Calculated properties

DFT-PBEsol run on Mo2S2SeTe, Sb dopant on a S site (SbS) (site 1 of 2) in a sheet, 1-in-12 replacement finished: computed widest gap near the Fermi level = 1.116 eV, computed gap between filled and empty levels = 0.000 eV
r²SCAN+SOC run on monoclinic SrPtPd2As (strontium platinum palladium arsenide) (C2/m), Y dopant on a Sr site (YSr), 1-in-6 replacement finished: density of states within about 0.4 eV of the Fermi level = 0.442 states/eV per atom